First-principles data

## 3C-SiC (space group F-43m), Mo migration by the interstitial mechanism, path: the lowest for long-range travel, charge +1
r2SCAN results
remark: not checked against measurements
E_m: 1.68 eV
migration volume (positive if pressure raises the barrier): 0.2 Å³
strain derivative of the migration barrier for biaxial strain in the (001) plane (tensile positive), minimum over orientations: -12 meV/%
highest slope of migration energy vs. tensile biaxial strain in the (001) plane among hop orientations: 12 meV/%
minimum strain derivative of the migration barrier over orientations, uniaxial stress along [110] (tensile strain positive): -29 meV/%
upper limit over orientations of the slope of hopping barrier versus tensile strain, uniaxial loading along [110]: 29 meV/%

## trigonal Ni2Al3 (space group P-3m1, trigonal), ruthenium diffusing by the vacancy mechanism, substituting for Ni, as a complex with a vacant Ni site
r2SCAN results
remark: not checked against measurements; the whole cell distorts, so it may depend on the cell's size; activation energies built on it missed their lab check
migration barrier within the (001) plane: 2.63 eV
upper bound on the barrier to 3D long-range migration, E_m: 2.81 eV
highest saddle-point energy for solute jumps, relative to the most stable solute–vacancy pair: 2.59 eV

## cubic zirconium nitride (space group Fm-3m, cubic), chromium diffusing interstitially
r2SCAN results
remark: not checked against measurements
migration barrier in all three dimensions: 0.61 eV
transition-state solution energy of Cr, highest saddle, vs. elemental bulk Cr: 8.39 eV

## cubic rhodium aluminide (space group Pm-3m, cubic), tantalum diffusing by the vacancy mechanism, substituting for Rh, as a complex with a vacant Rh site
RPBE on r2SCAN geometries results
remark: not checked against measurements; an upper bound; activation energies built on it missed their lab check
migration barrier in all three dimensions: 3.24 eV
highest saddle-point energy for solute jumps, relative to the most stable solute–vacancy pair: 2.70 eV

## cubic niobium carbide (space group Fm-3m, cubic), tantalum diffusing interstitially
optB86b-vdW on r2SCAN geometries results
remark: not checked against measurements
migration barrier in all three dimensions: 0.64 eV
transition-state solution energy of Ta, highest saddle, vs. elemental bulk Ta: 10.70 eV
energy of the true interstitial relative to the lowest-energy configuration, in which it occupies a host site: 0.41 eV
migration barrier for purely interstitial diffusion, without occupying a host lattice site: 0.26 eV

## cubic RuTi (space group Pm-3m, cubic), palladium diffusing by the vacancy mechanism, substituting for Ru, as a complex with a vacant Ru site
r2SCAN results
remark: not checked against measurements; an upper bound; activation energies built on it missed their lab check
migration barrier in all three dimensions: 4.17 eV
highest saddle-point energy for solute jumps, relative to the most stable solute–vacancy pair: 3.72 eV

## hexagonal tantalum nitride (space group P-62m, hexagonal), gold diffusing by the vacancy mechanism, substituting for Ta, as a complex with a vacant Ta site
optB86b-vdW on r2SCAN geometries results
remark: not checked against measurements; activation energies built on it missed their lab check
energy barrier for migration parallel to [001]: 4.02 eV
upper bound on the barrier to 3D long-range migration, E_m: 6.15 eV
highest saddle-point energy for solute jumps, relative to the most stable solute–vacancy pair: 4.00 eV

## hexagonal vanadium nitride (space group P-6m2, hexagonal), manganese diffusing by the vacancy mechanism, substituting for N, as a complex with a vacant N site
RPBE on r2SCAN geometries results
remark: not checked against measurements; a lower path may be missing; activation energies built on it missed their lab check
migration barrier within the (001) plane: 3.03 eV
upper bound on the barrier to 3D long-range migration, E_m: 3.71 eV
highest saddle-point energy for solute jumps, relative to the most stable solute–vacancy pair: 1.54 eV

## rutile tin dioxide (space group P4_2/mnm, tetragonal), ruthenium diffusing interstitially, path: the lowest for long-range travel, charge +2
r2SCAN results
remark: a change of spin could lower the barrier; not checked against measurements
E_m: 1.77 eV

## tetragonal niobium trialuminide (space group I4/mmm, tetragonal), gold diffusing by the vacancy mechanism, substituting for Al, as a complex with a vacant Al site
optB86b-vdW on r2SCAN geometries results
remark: not checked against measurements; activation energies built on it missed their lab check
migration barrier within the (001) plane: 1.53 eV
upper bound on the barrier to 3D long-range migration, E_m: 1.69 eV
highest saddle-point energy for solute jumps, relative to the most stable solute–vacancy pair: 1.53 eV

## cubic cobalt disilicide (space group Fm-3m, cubic), bismuth diffusing by the vacancy mechanism, substituting for Si, as a complex with a vacant Si site
optB86b-vdW on r2SCAN geometries results
remark: not checked against measurements; activation energies built on it missed their lab check
migration barrier in all three dimensions: 1.71 eV
highest saddle-point energy for solute jumps, relative to the most stable solute–vacancy pair: 1.71 eV

## cubic hafnium carbide (space group Fm-3m, cubic), manganese diffusing by the vacancy mechanism, substituting for C, as a complex with a vacant C site
RPBE on r2SCAN geometries results
remark: not checked against measurements; activation energies built on it missed their lab check
migration barrier in all three dimensions: 2.30 eV
highest saddle-point energy for solute jumps, relative to the most stable solute–vacancy pair: 0.27 eV

## TaB2 (space group P6/mmm), Fe migration by the vacancy mechanism, on Ta's site, paired with a vacancy of Ta
PBEsol on r2SCAN geometries results
remark: not checked against measurements; an upper bound; activation energies built on it missed their lab check
migration barrier within the (001) plane: 5.08 eV
upper bound on the barrier to 3D long-range migration, E_m: 6.95 eV
highest saddle-point energy for solute jumps, relative to the most stable solute–vacancy pair: 1.89 eV

## V2AlC (space group P63/mmc), Nb migration by the vacancy mechanism, on Al's site, paired with a vacancy of Al
RPBE on r2SCAN geometries results
remark: not checked against measurements; activation energies built on it missed their lab check
migration barrier within the (001) plane: 1.05 eV
highest saddle-point energy for solute jumps, relative to the most stable solute–vacancy pair: 1.05 eV

## diffusion of the pair of substitutional Cl and a vacancy on Ru sites in bulk RuAl
PBEsol results
remark: the same calculation in r2SCAN missed its lab check
migration energy barrier: 2.36 eV

## RuSi (space group Pm-3m), Ge migration by the vacancy mechanism, on Si's site, paired with a vacancy of Si
RPBE on r2SCAN geometries results
remark: not checked against measurements; activation energies built on it missed their lab check
migration barrier in all three dimensions: 1.76 eV
highest saddle-point energy for solute jumps, relative to the most stable solute–vacancy pair: 1.71 eV

## cubic hafnium nitride (space group Fm-3m, cubic), lanthanum diffusing by the vacancy mechanism, substituting for Hf, as a complex with a vacant Hf site
optB86b-vdW on r2SCAN geometries results
remark: not checked against measurements; activation energies built on it missed their lab check
migration barrier in all three dimensions: 4.50 eV
highest saddle-point energy for solute jumps, relative to the most stable solute–vacancy pair: 3.53 eV

## cubic OsAl (space group Pm-3m, cubic), scandium diffusing by the vacancy mechanism, starting from Sc_Os + V_Os, lowest-energy pair with Sc moved to the Al site
PBEsol on r2SCAN geometries results
remark: not checked against measurements; an upper bound; activation energies built on it missed their lab check
migration barrier in all three dimensions: 2.97 eV
highest saddle-point energy for solute jumps, relative to the most stable solute–vacancy pair: 1.66 eV

## tetragonal titanium trialuminide (space group I4/mmm, tetragonal), molybdenum diffusing by the vacancy mechanism, starting from Mo_Al + V_Al, lowest-energy pair with Mo moved to the Ti site
r2SCAN results
remark: not checked against measurements; a lower, disordered structure isn't counted; an upper bound; activation energies built on it missed their lab check
migration barrier within the (001) plane: 1.91 eV
upper bound on the barrier to 3D long-range migration, E_m: 2.27 eV
highest saddle-point energy for solute jumps, relative to the most stable solute–vacancy pair: 1.47 eV

## diffusion of the pair of substitutional Nb and a vacancy on Ni sites along the Σ5 (310)[001] symmetric tilt grain boundary in CsCl-type NiAl
RPBE results
remark: not checked against measurements; a lower path may exist
migration activation energy E_a,m parallel to [001]: 1.94 eV
migration activation energy E_a,m parallel to [1-30]: 4.21 eV
lowest-direction migration energy relative to bulk: -0.42 eV
migration barrier in the easiest direction minus the bulk's, plus the segregation energy: -2.31 eV

## diffusion of the pair of substitutional Nb and a vacancy on Al sites along the Σ5 (310)[001] symmetric tilt grain boundary in L12 Al3Sc
r2SCAN results
remark: not checked against measurements
migration activation energy E_a,m parallel to [001]: 2.09 eV
migration activation energy E_a,m parallel to [1-30]: 3.78 eV
lowest-direction migration energy relative to bulk: 0.73 eV
migration barrier in the easiest direction minus the bulk's, plus the segregation energy: -1.84 eV

## trigonal tantalum hemicarbide (space group P-3m1, trigonal), iridium diffusing interstitially
RPBE on r2SCAN geometries results
remark: not checked against measurements
migration barrier within the (001) plane: 3.45 eV
upper bound on the barrier to 3D long-range migration, E_m: 3.60 eV
transition-state solution energy of Ir, highest saddle, vs. elemental bulk Ir: 8.54 eV

## tetragonal TiAlN2 (space group I4_1/amd, tetragonal), osmium diffusing interstitially, ordered phase of the alloy
r2SCAN results
remark: not checked against measurements
energy barrier for migration parallel to [100]: 1.98 eV
migration barrier in all three dimensions: 2.14 eV
transition-state solution energy of Os, highest saddle, vs. elemental bulk Os: 12.53 eV

## tetragonal molybdenum disilicide (space group I4/mmm, tetragonal), antimony diffusing by the vacancy mechanism, substituting for Si, as a complex with a vacant Si site
r2SCAN results
remark: not checked against measurements; activation energies built on it missed their lab check
migration barrier within the (001) plane: 0.99 eV
upper bound on the barrier to 3D long-range migration, E_m: 1.96 eV
highest saddle-point energy for solute jumps, relative to the most stable solute–vacancy pair: 0.87 eV

## corundum (alumina), carbon diffusing interstitially, path: the lowest for long-range travel, charge +4
r2SCAN results
remark: depends on the cell's size; not checked against measurements
E_m: 3.63 eV

## zinc-blende boron nitride, chromium diffusing interstitially, path: the lowest for long-range travel, charge +2
r2SCAN results
remark: not checked against measurements
E_m: 2.28 eV
migration volume (positive if pressure raises the barrier): 1.7 Å³
strain derivative of the migration barrier for biaxial strain in the (001) plane (tensile positive), minimum over orientations: -92 meV/%
highest slope of migration energy vs. tensile biaxial strain in the (001) plane among hop orientations: -8 meV/%
minimum strain derivative of the migration barrier over orientations, uniaxial stress along [110] (tensile strain positive): -221 meV/%
upper limit over orientations of the slope of hopping barrier versus tensile strain, uniaxial loading along [110]: 128 meV/%

## wurtzite beryllium oxide, nickel diffusing interstitially, path: the lowest for long-range travel within one plane, charge 0
PBEsol results
remark: not checked against measurements
E_m: 0.42 eV

## Os (space group P63/mmc), Au migration by the vacancy mechanism, on Os's site, paired with a vacancy of Os
PBEsol on r2SCAN geometries results
remark: not checked against measurements
migration barrier within the (001) plane: 3.27 eV
upper bound on the barrier to 3D long-range migration, E_m: 3.48 eV
highest saddle-point energy for solute jumps, relative to the most stable solute–vacancy pair: 1.88 eV
vacancy–solute binding energy, positive for attraction: 0.63 eV

## hexagonal Ta2AlC (space group P6_3/mmc, hexagonal), calcium diffusing by the vacancy mechanism, starting from Ca_Al + V_Al, lowest-energy pair with Ca moved to the Ta site
optB86b-vdW on r2SCAN geometries results
remark: not checked against measurements; an upper bound; activation energies built on it missed their lab check
migration barrier within the (001) plane: 0.85 eV
highest saddle-point energy for solute jumps, relative to the most stable solute–vacancy pair: 0.62 eV

## diffusion of the interstitial F along the coincidence interface of tetragonal MoSi2(110) with Si-terminated 3C-SiC(111), 4:9 coincidence cell, rotation angle 0.1°, SiC strained by -2% and -2.3%
PBEsol results
remark: the same calculation in r2SCAN missed its lab check; an idealized interface
migration activation energy E_a,m parallel to [-111]: 1.54 eV
migration energy barrier for the in-plane direction perpendicular to [-111]: 1.68 eV
lowest-direction migration energy relative to bulk: 1.30 eV
migration barrier in the easiest direction minus the bulk's, plus the segregation energy: -3.16 eV

## α-quartz germanium dioxide, copper diffusing interstitially, path: the lowest for long-range travel along one line, charge +2
PBEsol results
remark: not checked against measurements
E_m: 0.19 eV

## diffusion of the pair of substitutional Ti and a vacancy on Al sites in bulk θ-CuAl2
PBEsol results
remark: not checked against measurements
migration energy barrier: 1.39 eV